Computed values

With optB88-vdW, we obtain for a vanadium dopant on a chromium site in CrO2F2 in P2_1/c (on 1 of 8 sublattice sites) a total spin moment m_s of the cell of 1 Bohr magnetons and a maximum site-projected spin moment of 0.623 Bohr magnetons.